Simulation summary

Rh(111) clean surface, reaction BH3 → BH2* + H* (dissociative adsorption), periodic surface cell, 0.99 nm²
functional: RPBE//r²SCAN+rVV10
remark: not checked against measurements; its electronic state is in doubt; other bonds change too; r2SCAN+rVV10's magnetism here may be an artefact
overall reaction energy, from the separated reactants to the product: -2.14 eV

Mo(C6H6) on a tetragonal MoSi2(110) surface terminated by both Mo and Si atoms
functional: optB88-vdW//rev-vdW-DF2
remark: the same calculation in rev-vdW-DF2 missed its lab check
E_f [reference phases: Mo(s), CH4(g), H2(g)]: 5.70 eV